An In atom (bonded to 6 O; 2.71 Å from the defect) at interstitial H (charge +1; as a hydroxyl; nearest metals Zn at 2.4 Å, In at 2.7 Å, In at 2.9 Å, Zn at 2.9 Å and In at 2.9 Å) in amorphous form of InGaZnO₄ was studied in DFT-r2SCAN (remark: such values missed their lab check, which had only other elements; a learned potential made the glass; includes a lasting rearrangement of the glass), where its C_Q (e²qQ/h) of ¹¹⁵In equals -212 MHz and its quadrupolar asymmetry parameter ηQ equals 0.70.

One triplet O2 molecule in low-density a-SiO₂ (in the ring of 9 Si and 9 O atoms forming one cell's bottleneck, centred 2.63 Å from the nearest atom of the undisturbed network, closest approach 2.74 Å (O to O)) was studied in transition-state theory on r2SCAN+rVV10 (remark: not checked against measurements; the glass is a bond-switching model; the search can miss sites where the gas takes an electron or reacts; uncertain by an order of magnitude or more; a real film may be far more permeable), where its log10 P at 25 °C for that cell (dilute-gas permeability P in mol/(m·s·Pa)) equals -12.5, its log10 P at 200 °C for that cell (dilute-gas permeability P in mol/(m·s·Pa)) equals -12.9, its log10 P at 400 °C for that cell (dilute-gas permeability P in mol/(m·s·Pa)) equals -13.1 and its log10 P at 900 °C for that cell (dilute-gas permeability P in mol/(m·s·Pa)) equals -13.1.